Simulation summary

compound; space group; case; theory; remark; result
monoclinic HfO₂; P2₁/c; Ca on the Hf site neighboring an O vacancy, charge -1, spin 1/2, on the O site with 3 Hf at a mean 2.08 Å, about C1 symmetry, nucleus: O with 3 Hf at 2.09 to 2.22 Å and 1 Ca at 2.33 Å, 4.52 Å from the atom with the most spin; r2SCAN on HSE06 geometries; -; "oxygen-17 quadrupole coupling constant (QCC) 2.03 MHz; site spin magnetisation (Voronoi-cell integration) 0.037 electrons"
diffusion of selenium in bulk rhodium; -; -; RPBE; the same calculation in r2SCAN missed its lab check; Q_d, including any defect formation 2.49 eV
amorphous SiO₂ with a surface F coverage of 4.1 nm⁻²; -; "etch step (*O)SiF3 + CH3F(g) → *OCH3 + SiF4(g) (CH3F breaking the last Si-O back bond; once the site has reacted with 2 HF), Si center with bond distances of 1.56, 1.57 and 1.57 Å to F and 1.60 Å to O before reaction, 1.60 Å bond cleaved, 1.45 nm² simulation cell"; rev-vdW-DF2//r2SCAN+rVV10; "not checked against measurements; one patch of a glass that a learned potential made; one site of one small amorphous model; the surface is metastable, as it has a lower form"; "energy of adsorption before reaction (negative = favourable) -0.35 eV; net energy change from isolated reactants to isolated products -0.13 eV; E(adsorbed products) − E(separated reactants) -0.03 eV; desorption energy of the gas-phase product -0.10 eV"
bilayer of α-In2Se3-type Al2Te3 (fourfold side down) in AbBcA BaAcB stacking; -; registry given bottom first, anions in caps; rev-vdW-DF2; "not checked against measurements; rough, as the gap is nearly or fully closed"; "VBM energy with the top-side vacuum level set to zero -5.706 eV; vacuum-aligned CBM (top-side vacuum reference) -5.672 eV"